Relaxed structures from a DFT study of interstitial Ni at the Ga core of the 30° Shockley partial in GaP (F-43m)

They can include metastable forms and reference structures, such as a clean host or a free molecule. Learned potentials proposed many of the starting structures, and made any amorphous part.

The defect in the dipole's cell (Ga288NiP288), relaxed in r2SCAN:
577
Lattice="20.6184 -18.908 0.9328 19.5518 18.908 -0.8187 0 0 15.4207" pbc="T T T"
P 12.025 9.034 -0.33
Ga 27.621 9.829 -0.276
P 16.535 5.896 -0.173
Ga 25.44 6.672 -0.197
P 18.741 9.033 -0.154
P 25.411 9.029 -0.201
Ga 14.268 9.819 -0.216
P 14.302 12.184 -0.183
Ga 16.598 3.539 -0.111
Ga 23.286 3.53 -0.094
P 23.222 5.888 -0.146
Ga 18.766 6.674 -0.143
Ga 20.969 9.815 -0.15
P 20.971 12.175 -0.115
Ga 16.54 12.97 -0.118
Ga 23.191 12.959 -0.143
P 23.213 15.319 -0.07
P 16.599 15.331 -0.036
Ga 18.838 16.134 -0.014
P 12.471 -0.442 0.14
Ga 14.627 0.396 0.051
Ga 25.842 -2.755 0.237
Ga 12.492 -2.809 0.277
P 28.17 -6.683 0.4
P 30.454 -3.44 0.408
Ga 10.315 -6.06 0.451
Ga 30.408 -5.832 0.469
P 10.345 -3.745 0.456
P 8.069 -6.738 0.571
Ga 5.864 -2.789 0.689
Ga 32.714 -2.698 0.849
P 5.908 -0.412 0.824
Ga 3.76 0.425 0.93
P 39.647 -0.406 1.062
Ga 37.442 0.396 1.121
P 32.876 -0.352 1.234
P 4.06 2.774 1.156
Ga 6.329 3.544 1.22
P 6.385 5.906 1.319
Ga 33.165 3.604 1.443
P 33.2 5.953 1.477
Ga 8.641 6.659 1.504
P 9.215 -0.602 1.616
P 10.986 2.696 1.626
P 30.954 2.886 1.608
Ga 28.759 6.729 1.61
P 28.743 9.075 1.631
Ga 10.897 9.861 1.563
Ga 13.215 3.527 1.735
P 13.165 5.888 1.664
P 26.559 5.903 1.722
Ga 15.404 6.675 1.741
P 15.391 9.037 1.724
Ga 24.301 9.812 1.736
P 17.723 2.747 1.839
P 24.405 2.746 1.835
Ga 19.947 3.53 1.847
Ga 26.614 3.541 1.774
P 19.885 5.888 1.792
Ga 22.109 6.671 1.782
P 22.08 9.03 1.774
Ga 17.626 9.82 1.773
P 17.644 12.181 1.811
P 24.295 12.169 1.766
Ga 19.872 12.97 1.825
P 28.889 -0.391 1.879
Ga 24.534 0.386 1.928
P 19.922 15.331 1.906
Ga 22.147 16.131 1.886
P 15.649 -0.4 2.031
P 22.321 -0.404 1.968
Ga 11.305 0.373 1.994
Ga 17.859 0.392 1.988
P 18.012 -16.142 2.122
Ga 20.235 -15.344 2.09
P 20.231 -3.544 2.103
Ga 15.775 -2.759 2.131
Ga 22.456 -2.76 2.1
P 20.297 -12.983 2.165
Ga 15.863 -12.182 2.222
Ga 22.527 -12.197 2.175
P 15.867 -9.826 2.245
P 22.55 -9.834 2.202
Ga 24.786 -9.052 2.244
Ga 18.087 -9.044 2.202
P 18.064 -6.686 2.186
P 24.777 -6.689 2.214
Ga 20.286 -5.902 2.169
P 13.571 -3.562 2.221
P 26.986 -3.543 2.198
Ga 29.215 -2.706 2.247
Ga 30.943 0.628 2.242
Ga 13.61 -5.922 2.262
Ga 27.017 -5.905 2.295
Ga 9.19 -2.89 2.308
P 29.284 -9.87 2.4
Ga 11.418 -9.075 2.371
P 11.403 -6.725 2.399
P 31.534 -6.665 2.44
Ga 6.957 -5.96 2.512
P 6.975 -3.608 2.563
Ga 7.215 0.391 2.631
Ga 33.789 -5.913 2.658
P 33.851 -3.551 2.751
Ga 36.113 -2.777 2.835
P 2.735 -0.408 2.863
Ga 0.537 0.404 2.92
P 36.342 -0.417 3.032
Ga 34.149 0.365 3.131
P 7.5 2.711 3.135
P 34.25 2.755 3.328
Ga 32.096 6.721 3.425
Ga 9.78 3.444 3.479
Ga 29.886 3.695 3.546
P 9.776 5.833 3.462
P 29.858 6.019 3.538
P 12.017 9.043 3.517
Ga 12.014 6.663 3.564
Ga 14.26 9.827 3.638
Ga 27.632 9.834 3.577
P 14.351 2.74 3.703
P 27.726 2.758 3.694
Ga 16.589 3.528 3.748
P 16.53 5.888 3.684
P 23.229 5.891 3.707
Ga 18.763 6.671 3.713
Ga 25.446 6.683 3.654
P 18.744 9.032 3.701
P 25.417 9.04 3.653
Ga 20.972 9.818 3.706
P 14.28 12.194 3.666
P 20.984 12.181 3.74
Ga 16.523 12.971 3.738
Ga 23.207 12.969 3.712
Ga 27.8 0.375 3.821
P 21.074 2.745 3.783
Ga 23.288 3.531 3.757
P 16.581 15.332 3.83
P 23.259 15.335 3.782
Ga 18.818 16.131 3.847
P 19.001 -0.402 3.907
P 25.604 -0.405 3.895
Ga 14.474 0.39 3.93
Ga 21.208 0.388 3.885
P 21.334 -16.137 4.012
Ga 23.572 -15.339 4.024
Ga 19.111 -2.759 4.021
P 12.23 -0.418 4.039
Ga 16.905 -15.348 4.067
P 16.962 -12.983 4.134
P 23.641 -12.979 4.106
Ga 19.183 -12.195 4.1
P 19.198 -9.832 4.127
Ga 21.426 -9.048 4.125
P 21.408 -6.688 4.105
Ga 16.949 -5.906 4.114
Ga 23.64 -5.907 4.126
P 16.898 -3.549 4.054
P 23.586 -3.549 4.051
Ga 12.438 -2.772 4.136
Ga 25.816 -2.755 4.084
Ga 25.884 -12.199 4.17
P 25.916 -9.832 4.186
Ga 14.758 -9.051 4.184
P 14.735 -6.697 4.174
P 28.175 -6.67 4.245
P 30.446 -3.446 4.242
P 12.545 -9.844 4.267
Ga 28.161 -9.047 4.298
Ga 10.26 -5.902 4.315
Ga 30.416 -5.834 4.334
P 10.221 -3.51 4.327
P 8.061 -6.719 4.426
Ga 5.937 -2.789 4.538
P 6.188 -0.422 4.634
Ga 32.735 -2.733 4.679
Ga 31.009 0.624 4.723
Ga 3.942 0.398 4.752
P 39.582 -0.408 4.935
Ga 37.382 0.399 5.005
P 4.091 2.76 5.002
P 33.061 -0.411 5.077
Ga 6.347 3.532 5.06
P 6.395 5.899 5.163
Ga 33.185 3.609 5.278
P 33.207 5.957 5.333
P 30.988 2.87 5.424
Ga 8.645 6.662 5.35
Ga 10.895 9.861 5.417
P 10.944 2.672 5.506
P 13.152 5.874 5.519
Ga 28.754 6.737 5.489
P 28.741 9.081 5.494
Ga 13.194 3.505 5.598
Ga 26.604 3.546 5.608
P 19.887 5.888 5.646
P 26.554 5.907 5.576
Ga 15.395 6.667 5.595
Ga 22.11 6.67 5.634
P 15.385 9.032 5.573
P 22.08 9.028 5.628
Ga 17.623 9.815 5.625
Ga 24.3 9.807 5.592
P 24.291 12.163 5.628
P 29.062 -0.34 5.722
P 17.728 2.747 5.691
P 24.397 2.748 5.69
Ga 19.951 3.53 5.7
P 17.643 12.177 5.658
Ga 19.873 12.968 5.674
Ga 22.153 16.136 5.726
P 15.67 -0.406 5.828
P 22.297 -0.405 5.837
Ga 17.874 0.391 5.808
Ga 24.5 0.389 5.808
P 19.928 15.33 5.751
Ga 20.224 -15.341 5.949
P 17.998 -16.141 5.982
P 20.292 -12.98 6.021
Ga 22.522 -12.189 6.032
P 18.06 -6.685 6.045
Ga 20.282 -5.903 6.025
P 13.573 -3.567 6.042
P 20.225 -3.545 5.962
P 26.991 -3.517 6.042
Ga 15.777 -2.764 5.969
Ga 22.448 -2.761 5.959
Ga 11.175 0.364 6.044
Ga 15.868 -12.18 6.076
P 15.868 -9.824 6.105
P 22.549 -9.828 6.057
Ga 18.088 -9.044 6.06
Ga 24.787 -9.044 6.101
P 24.782 -6.68 6.068
Ga 13.615 -5.926 6.102
Ga 27.021 -5.883 6.137
Ga 29.231 -2.677 6.082
P 29.282 -9.866 6.25
Ga 11.418 -9.079 6.194
P 11.406 -6.73 6.19
P 31.531 -6.666 6.304
Ga 6.952 -5.972 6.379
Ga 9.158 -2.888 6.377
Ga 33.783 -5.909 6.523
P 6.95 -3.624 6.457
P 33.828 -3.545 6.624
Ga 36.089 -2.766 6.699
P 2.767 -0.4 6.652
Ga 0.562 0.404 6.727
Ga 7.083 0.41 6.686
P 36.27 -0.402 6.928
P 7.462 2.739 7.012
P 9.156 -0.596 7.063
Ga 34.059 0.42 7.052
P 34.236 2.785 7.194
Ga 9.757 3.465 7.348
P 9.767 5.847 7.319
Ga 32.088 6.727 7.279
Ga 29.893 3.593 7.381
P 29.873 5.952 7.384
Ga 12.012 6.664 7.417
P 12.019 9.041 7.367
Ga 27.621 9.829 7.435
P 27.707 2.779 7.537
P 16.535 5.895 7.537
Ga 25.44 6.672 7.513
P 25.411 9.03 7.51
Ga 14.264 9.823 7.49
P 14.292 12.189 7.516
Ga 27.873 0.427 7.609
P 14.373 2.741 7.555
P 21.068 2.743 7.64
Ga 16.599 3.539 7.599
Ga 23.285 3.532 7.613
P 23.222 5.89 7.564
Ga 18.767 6.674 7.567
P 18.742 9.033 7.556
Ga 20.969 9.815 7.561
P 20.971 12.175 7.595
Ga 16.533 12.97 7.587
Ga 23.191 12.959 7.567
P 23.213 15.319 7.64
P 25.66 -0.389 7.72
Ga 21.176 0.385 7.749
P 16.594 15.331 7.673
Ga 18.835 16.133 7.696
P 18.962 -0.4 7.769
Ga 14.627 0.396 7.762
P 21.341 -16.138 7.858
Ga 16.903 -15.345 7.929
Ga 23.58 -15.342 7.866
P 16.88 -3.544 7.911
P 23.588 -3.541 7.902
Ga 19.095 -2.757 7.876
Ga 25.82 -2.744 7.93
P 12.472 -0.442 7.851
P 16.961 -12.981 7.991
P 23.644 -12.982 7.952
Ga 19.183 -12.194 7.958
Ga 25.888 -12.208 8.018
P 19.2 -9.833 7.983
P 25.916 -9.838 8.039
Ga 14.747 -9.049 8.04
Ga 21.427 -9.047 7.982
P 14.721 -6.69 8.032
P 21.406 -6.687 7.957
Ga 16.939 -5.904 7.971
Ga 23.634 -5.901 7.974
Ga 12.493 -2.809 7.987
P 12.526 -9.824 8.123
Ga 28.158 -9.048 8.149
P 28.162 -6.669 8.09
P 30.422 -3.445 8.089
Ga 10.315 -6.06 8.162
Ga 30.397 -5.829 8.188
P 10.346 -3.745 8.167
P 8.069 -6.738 8.282
Ga 5.864 -2.789 8.4
Ga 32.69 -2.702 8.545
P 5.908 -0.412 8.535
Ga 3.76 0.425 8.641
P 39.645 -0.406 8.772
Ga 37.441 0.396 8.831
P 32.87 -0.356 8.943
P 4.06 2.774 8.867
Ga 6.329 3.544 8.93
P 6.385 5.906 9.03
Ga 33.164 3.603 9.152
P 33.2 5.953 9.187
Ga 8.639 6.664 9.211
P 9.215 -0.602 9.327
P 10.986 2.697 9.336
P 30.953 2.888 9.317
Ga 28.759 6.729 9.32
P 28.743 9.076 9.342
Ga 10.898 9.852 9.269
Ga 13.214 3.529 9.443
P 13.164 5.89 9.37
P 26.559 5.902 9.432
Ga 15.403 6.677 9.45
P 15.389 9.038 9.43
Ga 24.301 9.811 9.447
P 17.723 2.746 9.55
P 24.403 2.752 9.544
Ga 26.614 3.54 9.484
P 19.885 5.888 9.503
Ga 22.109 6.671 9.493
P 22.08 9.029 9.484
Ga 17.625 9.82 9.481
P 17.641 12.182 9.516
P 24.296 12.169 9.477
Ga 19.871 12.969 9.533
P 28.883 -0.379 9.58
Ga 24.528 0.395 9.634
Ga 19.948 3.53 9.558
P 19.92 15.331 9.615
Ga 22.146 16.131 9.596
P 15.649 -0.4 9.742
P 22.317 -0.401 9.676
Ga 11.306 0.374 9.705
Ga 17.86 0.391 9.699
P 18.011 -16.143 9.833
Ga 20.234 -15.344 9.801
P 20.223 -3.544 9.81
Ga 15.776 -2.759 9.841
Ga 22.444 -2.758 9.806
P 20.295 -12.983 9.875
Ga 15.863 -12.182 9.932
Ga 22.526 -12.197 9.885
P 22.548 -9.836 9.912
Ga 18.086 -9.045 9.913
P 18.063 -6.686 9.895
P 24.758 -6.69 9.915
Ga 20.285 -5.902 9.878
P 13.571 -3.562 9.932
P 26.96 -3.532 9.899
Ga 29.197 -2.695 9.93
Ga 30.94 0.629 9.948
P 15.866 -9.826 9.955
Ga 24.783 -9.051 9.954
Ga 13.611 -5.922 9.973
Ga 26.991 -5.901 9.98
Ga 9.19 -2.89 10.019
P 29.28 -9.862 10.107
Ga 11.418 -9.075 10.082
P 11.403 -6.725 10.11
P 31.544 -6.676 10.137
Ga 6.957 -5.961 10.223
P 6.975 -3.608 10.274
Ga 7.215 0.392 10.342
Ga 33.793 -5.909 10.365
P 33.834 -3.546 10.457
Ga 36.103 -2.777 10.541
P 2.734 -0.408 10.573
Ga 0.536 0.403 10.63
P 36.34 -0.418 10.741
Ga 34.147 0.362 10.84
P 7.5 2.711 10.845
P 34.249 2.754 11.037
Ga 32.096 6.721 11.135
Ga 9.78 3.446 11.188
P 9.775 5.835 11.17
P 29.857 6.02 11.249
P 12.02 9.039 11.225
Ga 29.886 3.696 11.257
Ga 12.015 6.661 11.272
Ga 14.262 9.826 11.346
Ga 27.632 9.834 11.287
P 14.35 2.741 11.413
P 27.726 2.758 11.405
P 16.529 5.888 11.393
P 23.229 5.891 11.418
Ga 18.762 6.672 11.423
Ga 25.447 6.682 11.366
P 18.742 9.032 11.41
P 25.417 9.04 11.364
Ga 20.971 9.818 11.416
P 14.285 12.194 11.373
P 20.982 12.181 11.449
Ga 16.527 12.971 11.446
Ga 23.206 12.969 11.421
Ga 27.794 0.373 11.524
P 21.074 2.744 11.494
Ga 16.588 3.529 11.458
Ga 23.289 3.531 11.469
P 16.578 15.333 11.536
P 23.258 15.335 11.492
P 19.002 -0.402 11.618
P 25.594 -0.393 11.6
Ga 14.474 0.391 11.641
Ga 21.208 0.388 11.597
Ga 18.816 16.131 11.555
P 21.333 -16.138 11.723
Ga 23.571 -15.34 11.734
Ga 19.112 -2.759 11.733
P 12.23 -0.418 11.749
Ga 16.903 -15.349 11.777
P 16.961 -12.984 11.844
P 23.64 -12.98 11.816
Ga 19.183 -12.196 11.811
P 19.197 -9.833 11.837
Ga 21.425 -9.049 11.836
P 21.404 -6.689 11.815
Ga 16.951 -5.907 11.825
Ga 23.633 -5.903 11.829
P 16.899 -3.549 11.765
P 23.567 -3.546 11.756
Ga 12.439 -2.772 11.847
Ga 25.788 -2.742 11.786
Ga 25.882 -12.197 11.879
P 25.918 -9.83 11.896
Ga 14.758 -9.051 11.895
P 14.736 -6.697 11.885
P 28.139 -6.678 11.924
P 30.461 -3.427 11.898
P 12.546 -9.844 11.978
Ga 28.17 -9.055 12.022
Ga 10.26 -5.902 12.025
P 10.221 -3.51 12.037
P 8.061 -6.719 12.137
Ga 30.504 -5.891 12.058
Ga 5.936 -2.789 12.248
P 6.188 -0.422 12.344
Ga 32.747 -2.735 12.409
Ga 31.014 0.628 12.429
Ga 3.942 0.398 12.462
Ni 28.634 -4.558 12.602
P 39.582 -0.408 12.645
Ga 37.381 0.399 12.715
P 4.09 2.761 12.712
P 33.064 -0.409 12.792
Ga 6.347 3.533 12.77
P 6.395 5.9 12.873
Ga 33.187 3.61 12.988
P 33.208 5.958 13.044
P 30.991 2.873 13.134
Ga 8.646 6.66 13.061
Ga 10.913 9.843 13.138
P 10.943 2.672 13.216
P 13.152 5.873 13.23
Ga 28.754 6.736 13.2
P 28.741 9.08 13.205
Ga 13.194 3.505 13.308
Ga 26.605 3.544 13.321
P 26.555 5.906 13.288
Ga 15.394 6.667 13.305
Ga 22.11 6.669 13.345
P 15.386 9.032 13.284
P 22.079 9.028 13.339
Ga 17.623 9.816 13.335
Ga 24.299 9.807 13.302
P 24.29 12.163 13.337
P 29.064 -0.323 13.432
P 17.728 2.747 13.401
P 24.397 2.748 13.404
Ga 19.952 3.53 13.411
P 19.886 5.888 13.356
P 17.643 12.178 13.368
Ga 19.873 12.969 13.384
Ga 22.153 16.136 13.436
P 15.67 -0.406 13.539
P 22.298 -0.405 13.55
Ga 17.875 0.391 13.52
Ga 24.501 0.388 13.522
P 19.927 15.331 13.46
P 17.998 -16.141 13.692
Ga 20.223 -15.342 13.659
P 20.291 -12.981 13.731
Ga 22.521 -12.19 13.742
Ga 20.286 -5.903 13.739
P 20.227 -3.545 13.676
P 26.972 -3.498 13.731
Ga 15.778 -2.763 13.681
Ga 22.45 -2.761 13.674
Ga 15.869 -12.179 13.787
P 15.868 -9.823 13.815
P 22.548 -9.83 13.767
Ga 18.088 -9.043 13.771
Ga 24.785 -9.047 13.81
P 18.063 -6.685 13.757
P 24.766 -6.682 13.777
Ga 13.615 -5.926 13.813
P 13.574 -3.567 13.753
Ga 29.297 -2.619 13.846
Ga 11.175 0.364 13.754
Ga 11.418 -9.079 13.904
P 11.406 -6.73 13.901
Ga 26.996 -5.919 13.887
P 29.292 -9.867 13.969
P 31.571 -6.693 14.036
Ga 6.951 -5.972 14.089
Ga 9.157 -2.887 14.087
Ga 33.808 -5.918 14.244
P 6.95 -3.624 14.167
P 33.838 -3.552 14.345
Ga 36.096 -2.765 14.41
P 2.767 -0.4 14.362
Ga 0.562 0.404 14.437
Ga 7.083 0.41 14.396
P 36.272 -0.401 14.639
P 7.462 2.738 14.722
P 9.156 -0.596 14.773
Ga 34.062 0.426 14.763
P 34.238 2.789 14.905
P 9.768 5.845 15.03
Ga 32.089 6.727 14.989
Ga 9.757 3.463 15.059
Ga 29.894 3.592 15.092
P 29.873 5.951 15.095
Ga 12.014 6.659 15.134
Ga 27.875 0.423 15.329
P 14.373 2.741 15.266
P 27.709 2.776 15.251
P 25.666 -0.399 15.432
P 21.069 2.742 15.352
P 18.963 -0.4 15.481
Ga 21.178 0.384 15.461
P 21.341 -16.138 15.568
Ga 16.905 -15.343 15.64
Ga 23.58 -15.342 15.577
P 16.882 -3.544 15.623
P 23.601 -3.542 15.616
Ga 19.099 -2.757 15.589
P 16.962 -12.98 15.702
P 23.644 -12.982 15.663
Ga 19.184 -12.194 15.668
Ga 25.889 -12.208 15.728
P 19.201 -9.832 15.694
P 25.917 -9.839 15.749
Ga 21.428 -9.047 15.693
P 14.721 -6.69 15.743
P 21.412 -6.687 15.672
Ga 16.94 -5.903 15.682
Ga 23.642 -5.901 15.693
P 12.526 -9.824 15.833
Ga 14.747 -9.049 15.751
Ga 28.162 -9.057 15.87
